DFT results

crystal & symmetry & case & method & remark & result \\
\hline
galena (lead monosulfide) & Fm$\bar{3}$m & Cu substituting for Pb (Cu$_{\mathrm{Pb}}$), dopant: Cu, 25% & r²SCAN+rVV10 & - & lattice constant a 5.828 Å; mean distance from the doped site to its 6 nearest neighbours 2.819 Å; change in volume per atom -5.680 % \\
LaPtGe$_3$ & I4mm & - & HSE12s & - & density of states within about 0.4 eV of the Fermi level 0.230 states/eV per atom \\
MnAg$_2$Au$_6$Cu$_2$ & C2/m & - & HISS & - & density of states within about 0.4 eV of the Fermi level 0.220 states/eV per atom; spin polarisation near the Fermi level -3.57 %; largest spin moment on one atom 4.575 μB \\
Cu$_3$PS$_2$Se$_2$ & Pmn2$_1$ & I substituting for Se (I$_{\mathrm{Se}}$) (site 1 of 2), substitution level 1/8 & r²SCAN+D4 & doubtful: it includes the strain energy of another functional's geometry & substitution energy 1.00 eV \\